DFT results

1. gallium arsenide (GaAs), Ti interstitial, charge +1, 3 unpaired electrons: PBEsol direction-independent on-site spring constant k of titanium 6.6 eV/Å²